Simulation summary

ωB97X-D3(BJ) run on gaseous RuMe2⁻, quartet, anion of: dimethylruthenium (remark: a ground state's spin is unsure) finished: Ru(center)–C(ligand) distance = 2.176 Å, angle C-Ru-C = 170 deg
LAK on r2SCAN geometries run on reduced-density amorphous InGaZnO4 (ρ = 5.53 g cm⁻³), H atom (of a hydroxyl; nearest O at 0.990 and 1.65 Å; its O has In at 2.10 Å (which has 5 O), In at 2.10 Å (6 O)) at interstitial H (charge +1; as a hydroxyl; nearest metals Ga at 2.5 Å, In at 2.7 Å, In at 2.7 Å, In at 2.8 Å and Zn at 3.1 Å) (remark: such values missed their lab check, which had only other elements; a learned potential made the glass) finished: ²H quadrupolar coupling constant (C_Q) = 0.210 MHz, quadrupolar asymmetry = 0.04